amorphous HfO2 with 6.7 OH per nm², reaction O-H* + Hf(NMe2)4 → O-Hf(NMe2)3* + HNMe2 (Hf(NMe2)4 = tetrakis(dimethylamido)hafnium) at a full inhibitor layer of pinacolborane (bound by HBpin + H* → BC6H12O2* + H2; 3.3 per nm²), 1.19 nm² cell, gas at 10 Pa | transition-state theory on r2SCAN+rVV10 (remark: not checked against measurements; from a constrained structure, not a true saddle; one patch of a glass that a learned potential made; the final products' energy is unknown; with estimated vibrations) | log10 of the net rate per site in s⁻¹, ignoring competing reactions (150 °C) -73.6 | log10 of the net rate per site in s⁻¹, ignoring competing reactions (250 °C) -60.5 | log10 of the net rate per site in s⁻¹, ignoring competing reactions (350 °C) -51.7